crystal  case  functional  remark  result
unpassivated a-HfO2 slab without adsorbates  reaction HfCp(NMe2)3 → Hf(C5H5)(NMe2)2* + NMe2* (HfCp(NMe2)3 = (cyclopentadienyl)tris(dimethylamido)hafnium), 10 Pa gas pressure, 1.19 nm² cell  transition-state theory on ωB97M-V//r²SCAN+rVV10  r2SCAN+rVV10 missed its lab check on sticking probabilities; one patch of a glass that a learned potential made  log10 of the reverse rate constant in s⁻¹ (250 °C) -0.2; log10 of the reaction probability per collision (250 °C) 0.0
bare Ru(0001)  tetrakis(dimethylamido)hafnium adsorbed on a full inhibitor layer of CF3C2H4SH (bound by CF3C2H4SH → C3H4SF3* + ½ H2; 5.7 per nm²), 1.57 nm² cell  rev-vdW-DF2//r²SCAN+rVV10  not checked against measurements  molecular adsorption energy (negative if bound) -0.45 eV